We ran DFT-r2SCAN on vacancy-assisted Fe migration in Os (P6_3/mmc) (on Os's site, paired with a vacancy of Os) and found that its Bader atomic charge of iron in the transition-state configuration is 0.53 e, its local magnetic moment on Fe in the transition state is 2.45 Bohr magnetons, its defect relaxation volume in the saddle-point configuration is -3.5 Å^3 and its minimum Fe-Os distance at the transition state is 2.41 Å.
When a Fe_N center in TaN (P-6m2) is calculated with DFT-r2SCAN, the QTAIM atomic charge q(Fe) is -0.66 e, the local magnetic moment on Fe is 1.26 Bohr magnetons, the defect relaxation volume is 10.9 Å^3, the closest Fe-Ta contact is 2.33 Å and the closest Fe-N contact is 2.93 Å.
We ran DFT-r2SCAN on Fe interstitial in a-HfO2 (charge +2, mean over cells) (remark: a learned potential made the glass) and found that its atoms-in-molecules charge of Fe in the pre-migration state is 1.39 e, its net spin moment at the start of migration is 4 Bohr magnetons, its distance from Fe to its nearest atom at the start of migration is 1.91 Å and its E_strain of the glass (initial state of migration) is 1.94 eV.
When vacancy-assisted Fe migration in Ag (Fm-3m) (on Ag's site, paired with a vacancy of Ag) is calculated with DFT-r2SCAN, the Bader atomic charge of iron in the transition-state configuration is 0.55 e, the local magnetic moment on Fe in the transition state is 3.24 Bohr magnetons, the defect relaxation volume in the saddle-point configuration is -5.7 Å^3 and the minimum Fe-Ag distance at the transition state is 2.61 Å.